{"compound": "LaIr2GeSi", "space_group": "I4mm", "system": "neutral missing iridium atom (v_Ir), pure-element reservoirs, 25-atom supercell", "method": "r²SCAN+SOC", "remark": "doubtful: it includes the strain energy of another functional's geometry", "formation energy [eV]": 1.67}
{"compound": "Cu4Ga3AlSe8", "space_group": "P1", "system": "neutral missing selenium atom (v_Se) (site 7 of 8), pure-element reservoirs, 32-atom supercell", "method": "PET-OMat-S (machine-learned potential)", "formation energy [eV]": 2.72}
{"compound": "ordered Sc0.625In0.375N", "space_group": "Fmm2", "system": "neutral missing scandium atom (v_Sc) (site 4 of 4), pure-element reservoirs, 32-atom supercell", "method": "OFR2", "remark": "doubtful: it includes the strain energy of another functional's geometry", "formation energy [eV]": 9.15}
{"compound": "InAl3As3Sb", "space_group": "R3m", "system": "neutral native indium interstitial (In_i), pure-element reservoirs, 32-atom supercell", "method": "HSE06", "remark": "doubtful: it includes the strain energy of another functional's geometry", "formation energy [eV]": 3.44}
{"compound": "YScSn", "space_group": "P4/nmm", "system": "neutral missing scandium atom (v_Sc), pure-element reservoirs, 24-atom supercell", "method": "BLYP", "remark": "doubtful: it includes the strain energy of another functional's geometry", "formation energy [eV]": 1.26}
{"compound": "Ni6In2SnSb", "space_group": "P-6m2", "system": "neutral missing nickel atom (v_Ni) (next to 3 In, 5 Ni and 3 Sn), pure-element reservoirs, 30-atom supercell", "method": "r²SCAN", "formation energy [eV]": 0.75}
{"compound": "Ta3WS7Se", "space_group": "Cm", "system": "neutral native sulfur interstitial (S_i), pure-element reservoirs, 36-atom supercell", "method": "r²SCAN", "remark": "doubtful: it includes the strain energy of another functional's geometry", "formation energy [eV]": 1.91}
{"compound": "Cs3PS3", "space_group": "R3m", "system": "neutral lithium at an interstitial site (Li_i), pure-element reservoirs, 56-atom supercell", "method": "GGA-PBEsol", "formation energy [eV]": 0.48}
{"compound": "ordered Hg0.6Zn0.4Se", "space_group": "Cm", "system": "neutral mercury-on-selenium antisite (Hg_Se) (site 4 of 5), pure-element reservoirs, 30-atom supercell", "method": "GGA-PBEsol", "formation energy [eV]": 1.60}
{"compound": "ZrTi2SnSe8", "system": "neutral missing titanium atom (v_Ti) in a sheet, pure-element reservoirs, 24-atom supercell", "method": "HSE06", "remark": "doubtful: it includes the strain energy of another functional's geometry", "formation energy [eV]": 4.98}
{"compound": "CsRbK2OI2", "space_group": "I4mm", "system": "neutral Rb vacancy, 35-atom cell, from the pure elements", "method": "SevenNet-0 (machine-learned potential)", "formation energy [eV]": 1.69}
{"compound": "Sr2AuBi", "space_group": "P4/mmm", "system": "neutral Sr vacancy, 32-atom cell, from the pure elements", "method": "rev-vdW-DF2", "remark": "doubtful: it includes the strain energy of another functional's geometry", "formation energy [eV]": 2.39}